Simulation summary

revPBE gives Al2Ni [P-3m1] a DOS within ~0.2 eV of E_F of 0.431 states/eV per atom.

GGA-PBEsol gives Ni2GeSi [Pmn21] a DOS within ~0.2 eV of E_F of 0.311 states/eV per atom.

GGA-PBE predicts that TiNb3Ru4 [P4/mmm] (biaxial ε_∥ = -2.4%, (001) plane) has a DOS within ~0.2 eV of E_F of 1.130 states/eV per atom, an energy difference ΔE with respect to the unstrained lattice of 6.318 meV atom⁻¹ and a mean biaxial stress (tension positive) of 0.023 GPa.

GFN1-xTB (tight binding) predicts that Nb2Se3 [P21/m] (+2.4% uniaxial strain along [100], other dimensions held) has a DOS within ~0.2 eV of E_F of 0.962 states/eV per atom, an energy difference ΔE with respect to the unstrained lattice of 3.877 meV atom⁻¹ and a uniaxial stress (+ tensile, − compressive) of 2.519 GPa.

GGA-PBEsol gives Ti2AlC MAX phase [P63/mmc] (under 6 GPa) a DOS within ~0.2 eV of E_F of 0.343 states/eV per atom.

AM05 gives SrZnOsO4 [I4mm] (at 3 GPa) a DOS within ~0.2 eV of E_F of 0.423 states/eV per atom.

rSCAN predicts that HfSnS4 [P-4m2] (remark: doubtful) has a DOS within ~0.2 eV of E_F of 0.061 states/eV per atom.

SCAN gives Co3PtGeSi3 [R3] a DOS within ~0.2 eV of E_F of 0.446 states/eV per atom.